Calculations on Y3MnAu5 (R-3, No. 148) with DFT (PBE) yield a magnetic moment per atom of 0.45 Bohr magnetons per atom. Calculations on VBiO2F2 (C2/c, No. 15) with DFT (r2SCAN) yield a magnetic moment per atom of 0.00 Bohr magnetons per atom. With DFT (PBE), we obtain for Co4SnP (P-6m2, No. 187) a magnetic moment per atom of 0.24 Bohr magnetons per atom. Calculations on Pr3CdC (Pm-3m, No. 221) (keeping the Pr3AlC lattice) with DFT (r2SCAN) yield a magnetic moment per atom of 1.52 Bohr magnetons per atom. With DFT (PBEsol), we obtain for a sheet of TiVSe2Te2 (-1% biaxial strain in its plane) a magnetic moment per atom of 0.20 Bohr magnetons per atom. Calculations on a sheet of CdMnCl4 (biaxial strain ε_∥ = +2.4%) with DFT (PBEsol) yield a magnetic moment per atom of 0.83 Bohr magnetons per atom. Calculations on MnNbAs2 (P-3m1, No. 164) ((0001)-plane biaxial strain: +2%) with DFT (PBEsol) yield a magnetic moment per atom of 0.57 Bohr magnetons per atom. Calculations on Li3CrAl2O6 (P21/c, No. 14) with DFT (r2SCAN) yield a magnetic moment per atom of 0.25 Bohr magnetons per atom. With SCAN, we obtain for MnFePt2 (P4/mmm, No. 123) (remark: not the ground state) a magnetic moment per atom of 2.02 Bohr magnetons per atom. Calculations on MnNi3O4 (P2/m, No. 10) ((001)-plane biaxial strain: +1%) with DFT (PBEsol) yield a magnetic moment per atom of 0.00 Bohr magnetons per atom. With hybrid DFT (HSE06), we obtain for Li2MnN2 (P-3m1, No. 164) (uniaxially strained by +1.5% along [1-100]) a magnetic moment per atom of 0.60 Bohr magnetons per atom. Calculations on MnO2 (I41/amd, No. 141) with DFT (LDA) (remark: not the ground state) yield a magnetic moment per atom of 1.00 Bohr magnetons per atom. Calculations on EuSrO2 (P2/m) (+1.2% uniaxial strain along [001]) with DFT (PBE) yield a magnetic moment per atom of 1.75 Bohr magnetons per atom. Calculations on CoMnBO4 (P21/c, No. 14) with DFT (r2SCAN) yield a magnetic moment per atom of 0.00 Bohr magnetons per atom. With rev-vdW-DF2, we obtain for Cr2OTeCl2 (Pmm2) a magnetic moment per atom of 1.09 Bohr magnetons per atom. Calculations on VRuC (Pmma, No. 51) with DFT (PBE) yield a magnetic moment per atom of 0.00 Bohr magnetons per atom. With DFT (LDA), we obtain for SrFeCO2 (P4/mmm, No. 123) (uniaxially strained by +1.5% along [001]) a magnetic moment per atom of 0.34 Bohr magnetons per atom. With DFT (PBE), we obtain for Tl2Ba2CuO6 (I4/mmm, No. 139) ((100)-plane biaxial strain: +0.75%) a magnetic moment per atom of 0.00 Bohr magnetons per atom. Calculations on YVO3 (Imma) (+2% uniaxial strain along [010]) with WC yield a magnetic moment per atom of 0.40 Bohr magnetons per atom. With LAK, we obtain for MgGe2TiTe5 (P3m1, No. 156) a magnetic moment per atom of 0.03 Bohr magnetons per atom. With DFT (r2SCAN), we obtain for CoTi (Pm-3m, No. 221) (remark: doubtful) a magnetic moment per atom of 0.44 Bohr magnetons per atom. Calculations on Co2FeAl (Cmcm, No. 63) with DFT (PBEsol) yield a magnetic moment per atom of 1.24 Bohr magnetons per atom. When Co2FeAl (Heusler, Fm-3m) is measured, the saturation moment per atom is 1.3 μB. Calculations on CdMnS2 (Cm, No. 8) with mBJ yield a magnetic moment per atom of 0.00 Bohr magnetons per atom. Calculations on RhCo (Cmmm, No. 65) with DFT (PBEsol) yield a magnetic moment per atom of 1.18 Bohr magnetons per atom. With DFT (r2SCAN), we obtain for Tl2Ti7Cr2O19 (C2/m, No. 12) a magnetic moment per atom of 0.19 Bohr magnetons per atom. Calculations on MnRuAs (P-62m) (at 4.5 GPa) with DFT (LDA) yield a magnetic moment per atom of 1.23 Bohr magnetons per atom. Measurements on MnRuAs (Fe2P type, P-62m) at ambient pressure find a saturation moment per atom of 1.3 μB. Calculations on MnFe2Ni3 (P2/m, No. 10) ((001)-plane biaxial strain: -2.25%) with AM05 yield a magnetic moment per atom of 1.31 Bohr magnetons per atom. With DFT (PBE), we obtain for La2AlRuO6 (R-3, No. 148) a magnetic moment per atom of 0.10 Bohr magnetons per atom. With DFT (PBEsol), we obtain for CoNiSn (P3m1, No. 156) a magnetic moment per atom of 0.18 Bohr magnetons per atom. With DFT (PBEsol), we obtain for Ba2FeNbO6 (P4/mmm, No. 123) a magnetic moment per atom of 0.39 Bohr magnetons per atom. With hybrid DFT (HSE06), we obtain for MnVO3 (R-3, No. 148) (keeping the MnNiO3 lattice) a magnetic moment per atom of 0.80 Bohr magnetons per atom. Calculations on Ba2CuTeO6 (I4/m, No. 87) (keeping the Sr2CuTeO6 lattice) with DFT (PBE) yield a magnetic moment per atom of 0.10 Bohr magnetons per atom.